DFT results

According to HSE06@PBE, Ga1 In1 O3 (R32, #155) has a theoretical energy gap of 3.3 eV. In the lab, Ga1 In1 O3 (β-Ga2O3 type, C2/m) shows a band gap of 3.3 eV (approximate).
At the revPBE+D3(BJ) level, the (11-20) facet of CuPt-ordered GaAlAs2 (10.1 Å thick film) shows a theoretical energy gap of 0.8 eV.
At the PBEsol level, the (11-20) facet of C2 Hf1 Si1 (R3m, #160) (6.6 Å thick film) shows a theoretical energy gap of 0.8 eV.
At the HSE03 level, the (11-20) facet of Pb1 S1 Se1 Sn1 (P3m1, #156) (8.1 Å thick film) (remark: doubtful: the cells may differ in a second way, such as a distortion that only some of them made, so their differences needn't come from the stated change) shows a theoretical energy gap of 1.0 eV.
At the PBEsol level, As1 Ga1 In1 N1 (Pmc2_1, #26) shows a theoretical energy gap of 0.0 eV.
According to rSCAN, Al1 In1 Te2 (P-6m2, #187) has a theoretical energy gap of 1.0 eV.
According to WC, the (010) surface of thenardite (Na2SO4) (Fddd) (4.8 Å film) has a theoretical energy gap of 5.0 eV.
At the PBE level, the (100) facet of Cu1 O2 Sn1 (P4/nmm, #129) (5.7 Å thick film) shows a theoretical energy gap of 0.0 eV.